Compound; Space group; System; experiment; Functional; Remark; Result
K2CaCdSb2; P-4m2; -; -; SCAN+rVV10; -; ΔEf -0.72 eV atom⁻¹
ordered MoGe0.25Sn0.75; P-6m2; -; -; HSE06 hybrid DFT; -; min. optical phonon freq. at Γ (imag. as negative) 75.34 cm-1
Mg2Zn3Se3TeS; Cm; -; -; r2SCAN meta-GGA; -; "ω_max(Γ) of the simulation cell 339.7 cm-1; ΔH_mix relative to Mg2Zn3Se3Te2 (Cm) and Mg2Zn3Se3S2 (Cm) 19.60 meV per atom"
YCuTe2O8; P-1; same cell size and shape as YCuW2O8; -; SOGGA; -; average DOS within approximately ±0.4 eV of the Fermi level 0.215 states/eV per atom
V2Al; I4/mmm; -; -; DFT (PBEsol); -; "elastic stiffness c13 102.1 GPa; elastic stiffness c33 245.9 GPa; elastic stiffness c44 123.2 GPa; ν_VRH 0.247; longitudinal wave speed cL in a polycrystal 7.489 km s⁻¹; transverse elastic wave velocity in the polycrystal 4.343 km s⁻¹"
NiV2O6; C2/m; -; -; optB86b-vdW; -; largest atomic spin magnetic moment 1.450 Bohr magnetons
chalcopyrite CuGaS2; I-42d; -3% uniaxial strain along [110]; unstrained CuGaS2 (chalcopyrite, I-42d): band gap 2.5 eV (298 K); HSE06 hybrid DFT; -; "calculated direct band gap 2.201 eV; elastic strain energy 5.538 meV per atom; axial stress under uniaxial loading (tensile positive) -3.119 GPa"
Cd4ZnSTe4; Cm; -; -; r2SCAN meta-GGA; -; mean atomic volume 31.6 A^3/atom
K3TaS2Se2; Fmm2; -; -; DFT (PBEsol); -; "min. optical phonon freq. at Γ (imag. as negative) 54.29 cm-1; average high-frequency dielectric constant 4.126; static refractive index n(0) averaged over directions 2.031"
InSbF6; C2/m; -; -; HSE06 hybrid DFT; -; calculated direct band gap 4.905 eV
PtCu4; I4/m; -; -; DFT (PBEsol); -; ΔEf -0.09 eV atom⁻¹
C15 LaNi2; Fd-3m; -; -; LDA (VWN); -; average DOS within approximately ±0.2 eV of the Fermi level 0.587 states/eV per atom
CsZnSb; P-6m2; -; -; LAK; -; directionally averaged hole effective mass (harmonic mean) 0.130 m₀
LiSnBr3; P21/m; -; -; r2SCAN meta-GGA; -; "average high-frequency dielectric constant 3.852; static refractive index n(0) averaged over directions 1.962"
Ni2AuSn2; P3m1; at 9 GPa; -; MACE-MPA-0 (machine-learned potential); -; min. optical phonon freq. at Γ (imag. as negative) 86.62 cm-1
BaSr3Au4Sn2; C2; -; -; SevenNet-l3i5 (machine-learned potential); -; "Voigt–Reuss–Hill shear modulus 11.54 GPa; E_Hill 31.56 GPa; ω_max(Γ) of the simulation cell 105.6 cm-1; ΔH_mix relative to Ba2Au2Sn (Immm) and Sr2Au2Sn (Immm) 4.030 meV per atom; ν_VRH 0.367; longitudinal wave speed cL in a polycrystal 2.617 km s⁻¹"
CsScTe2; R3m; -; -; DFT (PBEsol); -; mean atomic volume 34.6 A^3/atom
Sb2ZrO5; Cmc21; -; -; r2SCAN meta-GGA; -; static k value 16.0
LaSbO3; R3m; -; -; MS2; -; calculated direct band gap 3.831 eV
TaNbWMo3; Pm; -; -; r2SCAN meta-GGA; -; "volumetric mass density 12.62 g/cm^3; mean nearest-neighbour distance 2.751 Å; unit-cell parameter a 4.524 Å; unit-cell parameter b 3.195 Å; unit-cell parameter c 7.152 Å; conventional unit cell angle β 108.4 °"
Rb3Sc2AlSb3H3; R3; -; -; r²SCAN+D3(BJ)-ATM; -; static k value 9.4
InGa2As3; C2221; -; -; PET-OMat-S (machine-learned potential); -; ΔEf -0.29 eV atom⁻¹
tetragonal silver indium selenide; -; +1% biaxial strain parallel to (110); unstrained AgInSe2 (I-42d): band gap 1.18 eV; r²SCANh; -; calculated band gap 0.98 eV
CaTiPt2In; I-4m2; -; -; HSE06 hybrid DFT; -; ΔEf -0.79 eV atom⁻¹
VSiC2; R3m; on the lattice of MoSiC2; -; HSE06 hybrid DFT; -; calculated band gap 0.00 eV
Cu2CoBr4; I-42m; -; -; PBEsol+U+SOC; -; total magnetic moment per atom 0.43 μB per atom
HfTiC; Pmn21; -; -; DFT (PBEsol); -; electrical resistivity at 300 K 31.0 μΩ·cm
SrZnSi; P63/mmc; same cell size and shape as BaZnSi; -; r2SCAN meta-GGA; -; min. optical phonon freq. at Γ (imag. as negative) 66.05 cm-1
Rh2CoAl3; P4/mmm; -; -; DFT (PBEsol); -; min. optical phonon freq. at Γ (imag. as negative) 125.4 cm-1
Pb2Fe2OS2F2; I4/mmm; same cell size and shape as Ba2Fe2OS2F2; -; PBEsol+DMFT; -; calculated band gap 1.25 eV
Sr2Zn3Ge; Pmm2; -; -; PET-OMat-S (machine-learned potential); without LO-TO splitting; maximum zone-center phonon frequency (no LO-TO splitting) 198 cm-1
Ba3Fe2PbO9; P-3m1; -; -; HSE12s; not the ground state; mean atomic volume 13.2 A^3/atom